[r2SCAN meta-GGA] TlPr2MnTe5 [C2/m]: cell volume per atom = 36 Å^3/atom